Computed values

Crystal; Space group; Case; Functional; Calculated maximum gap around the Fermi energy [eV]; Calculated ε(lowest unoccupied) − ε(highest occupied) [eV]
Rb3KH4; Pm-3m, cubic; substitutional F on the H site (next to 2 K and 4 Rb), on 1 of 16 sublattice sites; DD-RSH-CAM; 5.490; 5.490
TaVO5; P4/n, tetragonal; -; r2SCANh; 3.072; 3.072